Computed values

[r2SCAN+rVV10] gadolinium-doped wurtzite GaN (4.17% of cation sites), fully relaxed, single Ga46Gd2N48 SQS, single domain (remark: this method missed its lab check): piezoelectric strain constant d33 = 3.3 pm/V, piezoelectric strain constant d31 = -1.7 pm/V, piezoelectric strain constant d15 = -3.7 pm/V, d33,f of a substrate-clamped film along the c axis = 2.37 pm/V
[r2SCAN+rVV10] lanthanum-doped wurtzite Al0.75Sc0.25N (16.7% of cation sites), fully relaxed, single Al28Sc12La8N48 SQS, single domain (remark: this method missed its lab check): piezoelectric strain constant d33 = 17.5 pm/V, piezoelectric strain constant d31 = -7.7 pm/V, piezoelectric strain constant d15 = -8.7 pm/V, d33,f of a substrate-clamped film along the c axis = 9.25 pm/V
[r2SCAN meta-GGA] (Ca, Zr)-codoped w-Al0.75Sc0.25N with Ca on 2.08% and Zr on 2.08% of cation sites, fully relaxed, single Al34Sc12ZrCaN48 SQS, single domain (remark: the same calculation in r2SCAN+rVV10 missed its lab check): piezoelectric strain constant d33 = 14.5 pm/V, piezoelectric strain constant d31 = -5.4 pm/V, piezoelectric strain constant d15 = -2.8 pm/V, d33,f of a substrate-clamped film along the c axis = 8.82 pm/V
[r2SCAN meta-GGA] wurtzite AlN with Sr on 12.5% of the cation sites and Zr on 12.5% of the cation sites, stress-free, one quasi-random Al36Sr6Zr6N48 cell, single domain (remark: the same calculation in r2SCAN+rVV10 missed its lab check): piezoelectric strain constant d33 = 8.0 pm/V, piezoelectric strain constant d31 = -3.6 pm/V, piezoelectric strain constant d15 = -4.2 pm/V, d33,f of a substrate-clamped film along the c axis = 5.06 pm/V
[r2SCAN+rVV10] (Li, Si)-codoped w-GaN with Li on 2.08% and Si on 4.17% of cation sites, fully relaxed, single Ga45Si2LiN48 SQS, single domain (remark: this method missed its lab check): piezoelectric strain constant d33 = 2.7 pm/V, piezoelectric strain constant d31 = -1.4 pm/V, piezoelectric strain constant d15 = -3.2 pm/V, d33,f of a substrate-clamped film along the c axis = 2.02 pm/V
[r2SCAN+rVV10] (Mg, Zr)-codoped w-AlN with Mg on 12.5% and Zr on 12.5% of cation sites, fully relaxed, single Al36Mg6Zr6N48 SQS, single domain (remark: this method missed its lab check): piezoelectric strain constant d33 = 15.1 pm/V, piezoelectric strain constant d31 = -5.4 pm/V, piezoelectric strain constant d15 = -2.7 pm/V, d33,f of a substrate-clamped film along the c axis = 9.83 pm/V
[HSE06 hybrid DFT] (Li, Hf)-codoped w-AlN with Li on 2.08% and Hf on 4.17% of cation sites, fully relaxed, single Al45Hf2LiN48 SQS, single domain (remark: the same calculation in r2SCAN+rVV10 missed its lab check): piezoelectric strain constant d33 = 7.1 pm/V, piezoelectric strain constant d31 = -2.8 pm/V, piezoelectric strain constant d15 = -2.7 pm/V, d33,f of a substrate-clamped film along the c axis = 5.22 pm/V
[DFT (PBEsol)] oxygen-deficient, yttrium-doped HfO2 in the polar Pca21 structure (compensating vacancies on 3.12% of O sites, dopants on 12.5% of cation sites and filling adjacent cation layers one by one along the c axis), fully relaxed Hf28Y4O62 supercell, single-domain, x_1 along the long axis and x_3 along P, with P referenced to fluorite (remark: not checked against measurements; a more distorted form of the stress-free polar phase is lower): piezoelectric strain constant d33 = -1.8 pm/V, piezoelectric strain constant d31 = -1.7 pm/V, piezoelectric strain constant d32 = -1.4 pm/V, piezoelectric strain constant d15 = -0.6 pm/V, piezoelectric strain constant d24 = 7.6 pm/V, d33,f of a substrate-clamped film along the c axis = -2.81 pm/V
[r2SCAN+rVV10] wurtzite ZnO with Mg on 66.7% of the cation sites, stress-free, one quasi-random Mg32Zn16O48 cell, single domain (remark: this method missed its lab check): piezoelectric strain constant d33 = 21.8 pm/V, piezoelectric strain constant d31 = -9.2 pm/V, piezoelectric strain constant d15 = -8.5 pm/V, d33,f of a substrate-clamped film along the c axis = 10.13 pm/V
[r2SCAN+rVV10] polar orthorhombic (Pca2_1) ZrO2, Al on 6.25% of cation sites, Ce on 3.12% of cation sites, compensating O vacancies on 1.56% of O sites, unstressed, one Zr29Al2CeO63 special quasi-random structure, single-domain, long axis labelled 1, positive 3 along the polarization relative to the fluorite parent phase (remark: not checked against measurements): piezoelectric strain constant d33 = -3.4 pm/V, piezoelectric strain constant d31 = -1.6 pm/V, piezoelectric strain constant d32 = -3.2 pm/V, piezoelectric strain constant d15 = -1.9 pm/V, piezoelectric strain constant d24 = 11.1 pm/V, d33,f of a substrate-clamped film along the c axis = -4.91 pm/V
[r2SCAN+rVV10] wurtzite Al0.67Sc0.33N with Si on 12.5% of the cation sites and compensating vacancies on 4.17% of the cation sites, stress-free, one quasi-random Al24Sc16Si6N48 cell, single domain (remark: this method missed its lab check): piezoelectric strain constant d33 = 15.4 pm/V, piezoelectric strain constant d31 = -5.5 pm/V, piezoelectric strain constant d15 = -3.0 pm/V, d33,f of a substrate-clamped film along the c axis = 9.65 pm/V
[HSE06 hybrid DFT] antimony-doped wurtzite GaN (16.7% of cation sites), fully relaxed, single Ga40Sb8N48 SQS, single domain (remark: the same calculation in r2SCAN+rVV10 missed its lab check): piezoelectric strain constant d33 = 0.9 pm/V, piezoelectric strain constant d31 = -0.3 pm/V, piezoelectric strain constant d15 = -3.0 pm/V, d33,f of a substrate-clamped film along the c axis = 0.74 pm/V